First-principles data

orthorhombic NbCoB2 (Pnma) by r²SCAN => Bader partial charge averaged over Nb sites 1.50 e, Bader partial charge averaged over Co sites -0.04 e, Bader partial charge averaged over B sites -0.73 e